Simulation summary

diamond cubic Si, interstitial hafnium (Hfᵢ), charge 0, spin 1, about C3v symmetry, nucleus: Si with 4 Si at 2.33 to 2.35 Å, 4.54 Å from the atom with the most spin, mean of 6 alike
functional: HSE06
remark: the ground state is unsure; sensitive to the k-mesh; the isotropic part lacks core polarization
smallest-magnitude principal value of the ²⁹Si hyperfine tensor: -10.2 MHz
²⁹Si A-tensor principal component of second-largest magnitude: -10.3 MHz
²⁹Si principal hyperfine coupling constant of largest magnitude: -10.7 MHz

β-Si3N4 (P63/m), P on Si's site next to P on Si's site, charge -1, spin 1/2, about C1 symmetry, nucleus: Si with 4 N at 1.73 to 1.75 Å, 2.88 Å from the atom with the most spin
functional: HSE06
remark: this charge is never the stable one; the isotropic part lacks core polarization
smallest-magnitude principal value of the ²⁹Si hyperfine tensor: -27.2 MHz
²⁹Si A-tensor principal component of second-largest magnitude: -27.8 MHz
²⁹Si principal hyperfine coupling constant of largest magnitude: -33.9 MHz

α-quartz SiO2 (P3221), Sn on Si's site, charge -1, spin 1/2, about C1 symmetry, nucleus: Si with 4 O at 1.57 to 1.63 Å, 3.37 Å from the atom with the most spin
functional: HSE06
remark: a lower, rearranged state exists; the isotropic part lacks core polarization
smallest-magnitude principal value of the ²⁹Si hyperfine tensor: -14.7 MHz
²⁹Si A-tensor principal component of second-largest magnitude: -14.8 MHz
²⁹Si principal hyperfine coupling constant of largest magnitude: -17.3 MHz